First-principles data

With r²SCAN-L, we obtain for La substituting for Mo (site 1 of 2) in delta-molybdenum mononitride (space group P63mc, hexagonal) (on 1 of 16 sublattice sites) a substitutional energy of 1.72 eV.

Calculations on Mn substituting for Ti (14-fold site) in Ti3SiC (space group Cmcm, orthorhombic) (on 1 of 18 sublattice sites) with N12 yield a D(E) averaged from about 0.4 eV below to about 0.4 eV above EF of 0.668 states/eV per atom, a DOS spin polarization near EF of 2.80 %, a net μ_spin per cell of 1.184 Bohr magnetons and a largest single-site spin moment (m_max) of 1.475 Bohr magnetons.

Calculations on the (010) surface plane of hafnium germanate (space group P21212, orthorhombic) (10.0-Å-thick slab) with sX-LDA yield an ionization energy of 7.93 eV.

With DFT-r2SCAN, we obtain for the (11-20) surface of NiSnBi (space group R-3m) (4.2 Å film) (remark: doubtful) a WF of 4.39 eV.

Calculations on ordered LiGaSe0.5S1.5 (space group C2, monoclinic) with DFT-PBEsol yield a νH of 0.312, a longitudinal wave speed cL in a polycrystal of 4.669 km s⁻¹, a S-wave velocity of the polycrystalline material of 2.439 km s⁻¹ and an elastic Debye temperature θD of 295.2 K.

Calculations on the (100) surface of YHOSe (space group P21/m) (10.3 Å film) with DFT-HSE06 yield a calculated minimum direct band gap of 3.589 eV.

With DFT-HSE06, we obtain for Au substituting for Ag (next to 7 Ag and 6 Cu) in Ag5Cu3 (space group Pmm2, orthorhombic) (on 1 of 20 sublattice sites) a substitutional energy of -0.35 eV.

Calculations on the (11-20) surface plane of Co3AgCu2 (space group P3m1, trigonal) (5.1-Å-thick slab) with DFT-HSE06 (remark: doubtful: the run may have ended in a false, metastable or unconverged electronic or spin state) yield a WF of 4.17 eV.

Calculations on ordered Hg0.25Mg0.625Cd0.125Te (space group Pm, monoclinic) with DFT-PBEsol yield an electron effective mass of 0.07 m_0.

With DFT-HSE06, we obtain for W substituting for Ti (site 1 of 3) in TaTi5C4Si2 (space group P-3m1, trigonal) (on 1 of 20 sublattice sites) a D(E) averaged from about 0.4 eV below to about 0.4 eV above EF of 0.258 states/eV per atom.

Calculations on Mn3WO6 (space group R3) with optB86b-vdW yield a calculated width of the largest electronic gap close to EF of 0.898 eV and a calculated electronic gap between occupied and empty levels of 0.898 eV.

Calculations on P substituting for O (next to 3 Li and 3 Nb) in Li3NbO4 (space group I-43m) (1 in 16) with CAM-B3LYP yield a calculated electronic gap between occupied and empty levels of 4.407 eV, a net μ_spin per cell of 1 Bohr magnetons and a largest single-site spin moment (m_max) of 0.345 Bohr magnetons.